Calculated properties

At the r2SCAN level, O interstitial at the asymmetric 70° (10 -6 -4 1)/(8 -6 -2 -9) grain boundary in hcp Ru (stability rank 130 (of 137 sites, from the most stable down) by ML interatomic potential, 0.99 solute atoms per nm² of area) (remark: not checked against measurements) shows a segregation energy from its most stable site in bulk Ru (negative if bound) of -0.12 eV.